According to B2GP-PLYP-D3(BJ)//ωB97X-D3(BJ), the gas-phase dissociation ZrCp2Cl2 → ZrCpCl2 + Cp (remark: not checked against measurements) has a bond dissociation energy at 0 K of 3.99 eV.

According to RPBE//rev-vdW-DF2, Mo(NH₃)F₄(ad) → Mo(NH₂)F₄(ad) + H(ad) on β-Mo₂N(001) (Mo/N-terminated) has an activation barrier from the adsorbed reactant of 1.18 eV.

At the DFT-r2SCAN level, a substrate-free layer, 0.83 nm thick, parallel to the (010) plane of orthorhombic NiSi (Pnma) (conduction along [100] at 300 K, 5 atomic planes thick) (remark: not checked against measurements) shows a ballistic conductance per width (Fermi level shifted by -0.2 eV) of 5.39 G₀/nm, a ballistic conductance per width (Fermi level shifted by -0.1 eV) of 5.34 G₀/nm, a ballistic conductance per width (Fermi level shifted by +0.1 eV) of 6.09 G₀/nm and a ballistic conductance per width (Fermi level shifted by +0.2 eV) of 6.78 G₀/nm.

According to DFT-r2SCAN, Mg_C in 4H-SiC (4H, Mg_C(k), q = +4, Mg atom relaxed off-site, akin to an Mg_i–vacancy complex) has a displacement of Mg from the lattice site of 1.01 Å.

At the optB88-vdW//rev-vdW-DF2 level, SiF₂I_ads → SiF₂_ads + I_ads on silicon-terminated tetragonal MoSi₂(112) (remark: not checked against measurements) shows a reaction energy (each species adsorbed separately) of -0.24 eV.

At the optB88-vdW//rev-vdW-DF2 level, the reaction Ru(dmbd)(CO)3* → Ru(CO)3* + dmbd* on Ru(0001) precovered with 0.6 dmbd per nm² (1.59 nm² cell, dmbd: 2,3-dimethylbutadiene) (remark: the same calculation in rev-vdW-DF2 missed its lab check on clean surfaces' barriers; the clean surface's value is doubtful; DFT didn't follow the whole path) shows an energy of the transition state less that on the clean surface, both relative to the gas of -0.02 eV.

At the HSE06-D3(BJ)//r2SCAN+rVV10 level, the etch step (*O)3Si(OH) + HCl(g) → (*O)3SiCl + H2O(g) (HCl replacing OH) on amorphous SiO2 with 1.4 free OH per nm² (at the Si that starts bonded to O at 1.62, O at 1.64, O at 1.64 and O at 1.66 Å, whose 1.62 Å bond breaks, 1.45 nm² cell) (remark: not checked against measurements; one patch of a glass that a learned potential made; one site of one small amorphous model; other bonds change too; the surface is metastable, as it has a lower form) shows a reaction energy (from the separated reactants to the separated products) of 0.07 eV, a reaction energy (from the separated reactants to the adsorbed products, before desorption) of -0.25 eV and a desorption energy of the gaseous product of 0.32 eV.

At the HSE06 + a hydrogenic model with r2SCAN's band mass level, Fᵢ in tungstenite (WS₂) (P6₃/mmc) (remark: a lower state may be missing; this method missed its lab check) shows a transition level above valence band (0/-1) of 0.09 eV and a transition level below conduction band (0/-1) of 1.50 eV.

At the PBEsol + Landauer transport level, the FeB-type TiSi(010) / 4 atomic planes of hcp Ru(0001) / FeB-type TiSi(010) junction (films in order from the bottom, supercell of 3/15/3 surface cells, strained ≤ 2.1% to match, close-packed rows of each film at 8° then 8° to those of the film below) (remark: the same calculation in r2SCAN missed its lab check on sharp joins of pure metals; an idealized interface; a lower structure may exist) shows a specific resistance of 7.28 fΩ m², a mean electron reflection probability of 65.6 % and a Landauer conductance per area of 0.09005 ×10¹⁵ S/m².

According to r2SCAN+rVV10, layered hexagonal (held flat) AlN with Zn on 12.5% of the cation sites and Ti on 12.5% of the cation sites (stress-free, one quasi-random Al36Zn6Ti6N48 cell) has an effective coordination number of Al of 4.5, a mean bond length of Al of 1.946 Å, an effective coordination number of Ti of 4.6, a mean bond length of Ti of 1.977 Å, an effective coordination number of Zn of 4.7 and a mean bond length of Zn of 2.069 Å.

According to DD-r2SCAN, a vacancy of O in HfZrO4 (Pc) (an ordered alloy, in its lowest form at each charge) (remark: the supercell may bias an open shell's anisotropy; not checked against measurements) has a lowest principal value of the elastic dipole (positive if it expands the crystal) (charge +1, Fermi level at the valence band top) of -4.4 eV, a middle principal value of the elastic dipole (positive if it expands the crystal) (charge +1, Fermi level at the valence band top) of -1.5 eV and a highest principal value of the elastic dipole (positive if it expands the crystal) (charge +1, Fermi level at the valence band top) of 1.2 eV.

At the transition-state theory on ωB97M-V//r2SCAN+rVV10 level, MoO2Cl2 adsorbed on a full inhibitor layer of 1,2,4-triazole (bound by triazole + OH* → C2H2N3* + H2O; 2.7 per nm²), less one molecule per cell, on a-Al₂O₃ with a surface OH coverage of 7.2 per nm² (1.11 nm² supercell, gas pressure 10 Pa) (remark: not checked against measurements; one patch of a glass that a learned potential made; the slab has a lower form; with estimated vibrations) shows a log10 of the equilibrium fractional coverage by the intact molecule, ignoring reactions (400 °C) of -2.2.

At the DFT-HSE06 level, Ni_Zn in wurtzite ZnO (charge +1, spin 3/2, about C3v symmetry, nucleus: O with 1 Ni at 1.87 Å and 3 Zn at 2.03 Å, 1.87 Å from the atom with the most spin, mean of 4 alike) shows a principal ¹⁷O hyperfine value (smallest in size) of -11.3 MHz, a principal ¹⁷O hyperfine value (middle in size) of -12.1 MHz, a principal ¹⁷O hyperfine value (largest in size) of -33.4 MHz and a core-polarization part of the isotropic ¹⁷O hyperfine coupling of 9.60 MHz.

According to DFT-r2SCAN, interstitial H in amorphous In-Zn-O with an In/Zn atomic ratio of 1/3 (H bound to a pair of Zn atoms at distances of 1.68 and 1.73 Å, q = -1, no O closer to H than the one at 2.52 Å) (remark: a learned potential made the glass; this method's wavenumbers just missed their lab check) has a highest harmonic wavenumber of H of 1569 cm-1 and a Bader charge of H of -0.42 e.

According to r2SCAN+rVV10, wz-GaN with a cation-site Er concentration of 25% (no applied stress, one SQS realization with cell contents Ga₃₆Er₁₂N₄₈, uniformly poled (one domain)) (remark: not checked against measurements) has an elastic constant C11 of 268 GPa, an elastic constant C12 of 134 GPa, an elastic constant C13 of 118 GPa, an elastic constant C33 of 254 GPa and an elastic constant C44 of 72 GPa.

At the HSE06 on r2SCAN geometries level, an In atom (bonded to 6 O; 3.89 Å from the defect) at an O vacancy (charge 0; the missing O was bonded to 1 Ga and 3 Zn; nearest metals Zn at 1.4 Å, Ga at 1.6 Å, Zn at 2.0 Å, Zn at 2.0 Å and Ga at 3.1 Å) in amorphous In-Ga-Zn oxide (In:Ga:Zn = 1:3:2) (remark: such values missed their lab check, which had only other elements; a learned potential made the glass; the sign means little, as η is near 1) shows a quadrupole coupling C_Q of ¹¹⁵In of 263 MHz.